DFT results

Formula; Symmetry; System; Functional; Remark; Result
Al2Pt; Fm-3m; CaF2 prototype, biaxial strain ε_xx = ε_yy > 0 with σ_zz = 0, z normal to (111); r2SCAN meta-GGA; past the first instability in r2SCAN; "lowest normal-mode frequency of a small supercell at biaxial strain ε = 8% (centre-of-mass translations omitted, negative for an unstable mode) -0.62 THz; lowest normal-mode frequency of a small supercell at biaxial strain ε = 10% (centre-of-mass translations omitted, negative for an unstable mode) -1.12 THz; lowest normal-mode frequency of a small supercell at biaxial strain ε = 16% (centre-of-mass translations omitted, negative for an unstable mode) -1.95 THz"
Pd2Si; P-62m; Fe2P-type, uniaxial tension along [2-1-10], other stress components relaxed; r2SCAN meta-GGA; -; lowest phonon frequency at 13.8% tensile strain (small-supercell wavevectors, translational modes excluded, negative if imaginary) 0.88 THz
HfB2; P6/mmm; AlB2 prototype, fully relaxed shear in the (0001)[1-100] slip system; r2SCAN meta-GGA; -; "frequency of the softest non-translational phonon mode in a small supercell under 14% shear strain (negative values denote imaginary modes) 2.98 THz; frequency of the softest non-translational phonon mode in a small supercell under 21% shear strain (negative values denote imaginary modes) 1.69 THz"
TaKO3; Pm-3m; cubic perovskite lattice, sheared along [1-10] on the (110) plane, other strains unconstrained; r2SCAN meta-GGA; past the first instability in r2SCAN; "frequency of the softest non-translational phonon mode in a small supercell under 1.4% shear strain (negative values denote imaginary modes) -3.23 THz; frequency of the softest non-translational phonon mode in a small supercell under 3.5% shear strain (negative values denote imaginary modes) -5.66 THz; frequency of the softest non-translational phonon mode in a small supercell under 7% shear strain (negative values denote imaginary modes) -8.46 THz; frequency of the softest non-translational phonon mode in a small supercell under 14% shear strain (negative values denote imaginary modes) -12.12 THz; frequency of the softest non-translational phonon mode in a small supercell under 24.5% shear strain (negative values denote imaginary modes) -14.80 THz"